Calculated properties

triclinic AgZn3InS5 (space group P1) by r²SCAN => longest In–neighbour distance in the first coordination sphere 2.510 Å
monoclinic AlInSi2S6 (space group Cm), uniaxially strained by +1.2% along [100] by r²SCAN+D3(BJ) => longest In–neighbour distance in the first coordination sphere 2.970 Å, average lateral strain -0.413 %
InSb-IV (space group Cmcm), uniaxially strained by +2.4% along [001] by GGA-PBEsol => longest In–neighbour distance in the first coordination sphere 3.599 Å, average lateral strain -0.441 %
CuInSSe (space group I212121), -1.5% uniaxial strain along [001] by r²SCAN => longest In–neighbour distance in the first coordination sphere 2.593 Å, average lateral strain 0.597 %
orthorhombic ordered In0.2Al0.8Sb (space group Imm2), (001) in-plane biaxial strain of +3% by r²SCAN => longest In–neighbour distance in the first coordination sphere 2.857 Å, strain perpendicular to the (001) plane -2.965 %
orthorhombic YInO3 (space group Pnma) by HSE => longest In–neighbour distance in the first coordination sphere 2.220 Å
In4Sn (space group C2/m), +0.75% biaxial strain in the (001) plane by r²SCAN => longest In–neighbour distance in the first coordination sphere 3.751 Å, strain perpendicular to the (001) plane -0.517 %
orthorhombic In3Ga2P3As2 (space group Imm2) by HSE => longest In–neighbour distance in the first coordination sphere 2.610 Å
brownmillerite-type Sr2In2O5, (100) in-plane biaxial strain of -1.2% by r²SCAN => longest In–neighbour distance in the first coordination sphere 2.276 Å, strain perpendicular to the (100) plane 1.280 %
thortveitite-type In2Ge2O7 (space group C2/m) by r²SCAN => longest In–neighbour distance in the first coordination sphere 2.231 Å
monoclinic AgIn2NiBiSb (space group C2), at a pressure of 2 GPa by r²SCAN => longest In–neighbour distance in the first coordination sphere 3.772 Å, volumetric strain -2.632 %
monoclinic In2O3 (space group C2/m), uniaxially strained by -1.5% along [100] by HSE => longest In–neighbour distance in the first coordination sphere 2.455 Å, average lateral strain 0.621 %
orthorhombic Y2ScInN4 (space group Cmmm), uniaxially strained by -3% along [010] by r²SCAN => longest In–neighbour distance in the first coordination sphere 2.459 Å, average lateral strain 0.895 %
monoclinic BiIn2SbTe6 (space group Pm), (001) in-plane biaxial strain of +3% by r²SCAN+D3(BJ) => longest In–neighbour distance in the first coordination sphere 3.215 Å, strain perpendicular to the (001) plane -3.548 %
orthorhombic In4BSb5 (space group Imm2) by r²SCAN => longest In–neighbour distance in the first coordination sphere 2.848 Å
orthorhombic InAlPAs (space group Pmm2), (010) in-plane biaxial strain of -3.6% by r²SCAN => longest In–neighbour distance in the first coordination sphere 2.563 Å, strain perpendicular to the (010) plane 2.653 %
Ba2In2O5 (space group Ima2), +2% biaxial strain in the (001) plane by r²SCAN => longest In–neighbour distance in the first coordination sphere 2.378 Å, strain perpendicular to the (001) plane -1.614 %
monoclinic Al2InGa2As5 (space group Cm), (010) in-plane biaxial strain of -1.2% by HSE => longest In–neighbour distance in the first coordination sphere 2.610 Å, strain perpendicular to the (010) plane 0.727 %
InAl2P3 (space group Imm2), -1.2% biaxial strain in the (001) plane by GGA-PBEsol => longest In–neighbour distance in the first coordination sphere 2.535 Å, strain perpendicular to the (001) plane 1.259 %
monoclinic Sc2InAlN4 (space group Pm), (010) in-plane biaxial strain of +1% by r²SCAN => longest In–neighbour distance in the first coordination sphere 2.226 Å, strain perpendicular to the (010) plane -0.921 %
monoclinic NaIn2GaI4 (space group P2/m), uniaxially strained by -0.75% along [001] by r²SCAN => longest In–neighbour distance in the first coordination sphere 3.498 Å, average lateral strain 0.296 %
orthorhombic ordered In0.5Ga0.5P (space group Cmmm) by r²SCAN => longest In–neighbour distance in the first coordination sphere 2.586 Å
monoclinic Pd4AuIn (space group C2/m), at a pressure of 12 GPa by r²SCAN => longest In–neighbour distance in the first coordination sphere 2.815 Å, volumetric strain -6.035 %
monoclinic Y4In3GaSe2 (space group Pm), uniaxially strained by +2.4% along [010] by r²SCAN => longest In–neighbour distance in the first coordination sphere 2.736 Å, average lateral strain -0.783 %
Ru4Al3In9 (space group P1), +1.2% biaxial strain in the (001) plane by r²SCAN => longest In–neighbour distance in the first coordination sphere 3.335 Å, strain perpendicular to the (001) plane -0.900 %
orthorhombic In4GaPAs4 (space group Imm2), uniaxially strained by -0.8% along [010] by r²SCAN => longest In–neighbour distance in the first coordination sphere 2.629 Å, average lateral strain 0.210 %
Pd9AlIn2 (space group Immm), +0.8% biaxial strain in the (001) plane by r²SCAN => longest In–neighbour distance in the first coordination sphere 2.893 Å, strain perpendicular to the (001) plane -1.051 %
orthorhombic InAl2NP2 (space group Imm2), at a pressure of 8 GPa by r²SCAN => longest In–neighbour distance in the first coordination sphere 2.479 Å, volumetric strain -6.462 %